Computed values

Task: estimate the r²SCAN result for a Mo_Cr center (14-fold site) in chromium (Cr) (Pm-3n) (1 out of 32).
Answer: electronic density of states near the Fermi level (within about 0.4 eV) 0.714 states/eV per atom

Q: What does PBEsol give for Bi4YIn3O12 (P1)?
A: The volume is 14 Å3/atom.